Computed values

With rev-vdW-DF2, we obtain for Si2H6* on Ru(10-15) bearing 2.4 pre-adsorbed N,N′-dimethylacetamidinate (Me-amd) ligands per nm² (1.69 nm² cell, Me-amd: N,N'-dimethylacetamidinate) (remark: an adsorbate has partly split; an adsorbed state may be short-lived; it may split as it lands) a shortest Si-Ru distance (adsorbate Si, surface Ru) of 2.32 Å, a shortest H-Ru distance (adsorbate H, surface Ru) of 1.69 Å, a longest Si–H bond in the adsorbed species of 1.87 Å and an intra-adsorbate Si–Si bond length of 2.87 Å.